Simulation summary

crystal & symmetry & theory & field gradient Vzz (Rh) [×10²¹ V/m²] & field gradient's asymmetry (Rh) \\
\hline
Sr$_3$Rh$_2$Zn$_4$ & No. 12 & r²SCAN & 3.11 & 0.02 \\